Simulation summary

Calculations on Ga5N4P in No. 119 ((001) plane strained biaxially by +0.5%) with SevenNet-0 (machine-learned potential) yield a mean atomic volume of 13.5 Å^3/atom.
Calculations on C20H12Br2N4O4 in No. 9 with HSE06+D3(BJ) (remark: doubtful: it includes the strain energy of another functional's geometry) yield a heat of formation of -0.13 eV per atom.
With HSE06, we obtain for ZnHgV2O7 in C2 (C2 order with 100% unlike pairs) an optical transition energy (median) of 7.260 eV.
With r²SCAN, we obtain for Rh5Sn3 in Cmmm (-1.2% biaxial strain in the (001) plane) a longest Rh bond length in the first coordination shell of 3.117 Å and an out-of-plane strain normal to (001) of 1.198 %.